At the r²SCAN level, Ir₂Ni₃Pt₂ (C2/m, monoclinic) shows a per-atom electron population of the occupied Ni(3d) states of 8.7, a band center ε_3d − EF of occupied Ni states of -2.19 eV, a per-atom electron population of the occupied Ir(5d) states of 7.9, a band center ε_5d − EF of occupied Ir states of -3.55 eV, a per-atom electron population of the occupied Pt(5d) states of 8.9 and a band center ε_5d − EF of occupied Pt states of -3.99 eV. According to r²SCAN, LaCu2Al3 (P6/mmm) (remark: metallic, and in good metals electrons carry most of the heat) has an electronic thermal conductivity κe at 300 K estimated using the Wiedemann-Franz law of 45 W/m·K, a bulk/shear modulus ratio of 1.52, a longitudinal sound velocity vL of 5.83 km s⁻¹, a shear wave velocity of 3.45 km s⁻¹, an average sound velocity of 3.82 km s⁻¹, a θD of 438 K and a minimum phonon thermal conductivity of 1.0 W/m·K. According to r2SCAN+rVV10 shifted to the HSE06 gap, SrBr2·6H2O (P321) has a lowest photon energy with direct absorption coefficient α_dir ≥ 1 μm⁻¹ of 5.57 eV, a calculated optical absorption onset relative to Eg of 0.09 eV, a lowest photon energy with direct absorption coefficient α_dir ≥ 10 μm⁻¹ of 6.58 eV, an absorption coefficient at 589 nm from direct transitions of 0.00 per μm and an ideal solar conversion efficiency of a 0.5 micron thick PV cell without phonon-assisted absorption of 0.0 %. At the r2SCAN+rVV10 level, I₈K₃Na₃Sr (R3̄m, rhombohedral) shows a ⟨V_Bader⟩(K) of 22.5 Å³, a ⟨V_Bader⟩(Na) of 10.4 Å³, a ⟨V_Bader⟩(Sr) of 20.4 Å³ and a ⟨V_Bader⟩(I) of 58.7 Å³. According to r²SCAN, ordered Ta₁.₅Nb₀.₅S₃ (P6₃22, hexagonal) has a cohesion energy calculated with SO coupling of 5.92 eV/atom. At the r2SCAN shifted to the HSE06 gap with spin–orbit coupling level, AcO₆PaSr₂ (P2₁/c, monoclinic) shows a refractive index in the long-wavelength limit of 1.88, an ion-clamped dielectric constant of 3.55, a real refractive index (589 nm) of 1.91, a birefringence Δn at long wavelengths of 0.026, a birefringence at a wavelength of 589 nm of 0.028 and a constringence of 46. According to r2SCAN+U, O₉S₃V (Cc, monoclinic) has a mh at 10° to the (100) plane normal of 32 m0. According to r²SCAN, As₆Sc₅Zr (C2/m, monoclinic) has an elastic constant C11 of 181 GPa, an elastic constant C12 of 49.4 GPa, an elastic constant C13 of 62.6 GPa, an elastic constant C22 of 181 GPa, an elastic constant C23 of 62.9 GPa and an elastic constant C33 of 167 GPa. According to r2SCAN+rVV10, Cl₁₃PRe₂ (P2₁/m, monoclinic) has a calculated Eg^dir of 1.70 eV and a calculated E_gap with SO coupling of 1.49 eV. At the r²SCAN level, Sc2CuGa2 (C2/m) (remark: metallic, and in good metals electrons carry most of the heat) shows a bulk/shear modulus ratio of 1.65, a longitudinal sound velocity vL of 5.60 km s⁻¹, a shear wave velocity of 3.24 km s⁻¹, an average sound velocity of 3.60 km s⁻¹, a θD of 410 K and a minimum phonon thermal conductivity of 0.98 W/m·K. At the r²SCAN level, GaIr₂Sc (P4/mmm, tetragonal) shows a shortest Ir–Ga bond length of 2.70 Å and a shortest Sc–Ir bond length of 2.70 Å. According to r2SCAN+U, Co₃O₈Sn (P6₃mc, hexagonal) has a hole effective mass in the ab plane of 5.6 m0 and a m*h,∥c of 14 m0. At the r²SCAN level, Hf₅In₃ (P4/mmm, tetragonal) (remark: metallic, and in good metals electrons carry most of the heat) shows a bulk/shear modulus ratio of 2.10, a longitudinal sound velocity vL of 3.75 km s⁻¹, a shear wave velocity of 2.03 km s⁻¹, an average sound velocity of 2.26 km s⁻¹, a θD of 241 K and a minimum phonon thermal conductivity of 0.56 W/m·K. At the r²SCAN level, B₂BaGeSe₆ (P1, triclinic) shows a G of 22.3 GPa, an elastic modulus (E) of 56.1 GPa, a ν of 0.26, a D_calc of 5.02 g cm⁻³, a hydrostatic bulk modulus of 37.9 GPa and an A^U of 1.7. At the r2SCAN+U level, MnO₆RhSr₂ (I4/m, tetragonal) shows an imaginary dielectric function ε2 (interband only) at 0.5 eV of 5.3, an imaginary dielectric function ε2 (interband only) at 0.75 eV of 7.5, an imaginary dielectric function ε2 (interband only) at 1 eV of 4.5, an imaginary dielectric function ε2 (interband only) at 1.25 eV of 5.0, an imaginary dielectric function ε2 (interband only) at 1.5 eV of 6.4 and an imaginary dielectric function ε2 (interband only) at 2 eV of 6.6. According to r²SCAN, Cu₃N₃Sc₂Ti₄ (C2/c, monoclinic) has a shortest Ti–N bond length of 2.03 Å, a shortest Sc–N bond length of 2.28 Å and a NN Cu–Cu separation of 2.61 Å.